Calculations on an O atom (bonded to 1 In and 2 Ga; 3.53 Å from the defect) at an O vacancy holding one H (charge -1; as H on metal; the missing O was bonded to 2 Ga and 1 Zn; nearest metals Zn at 1.5 Å, Ga at 1.7 Å, Ga at 2.1 Å, In at 3.3 Å and In at 3.8 Å) in low-density amorphous InGaZnO4 (5.24 g/cm³) with HSE06 on r2SCAN geometries (remark: such values missed their lab check; a learned potential made the glass; metals trap two of the electrons, and in HSE06 such forms are almost never as stable as charge +1) yield an oxygen-17 quadrupolar coupling C_Q of 6.18 MHz. Calculations on the reaction O-H* + HfCl4 → O-HfCl3* + HCl on alpha-cristobalite SiO2(101) with 4.9 surface hydroxyls per nm² present as single silanols (lateral cell area: 1.63 nm²) with ωB97M-V//r2SCAN+rVV10 (remark: r2SCAN+rVV10 missed its lab check on barriers; a higher saddle may lie on the way) yield a transition-state energy relative to the adsorbed state of 0.53 eV and a transition-state energy relative to the separated reactants of -0.72 eV.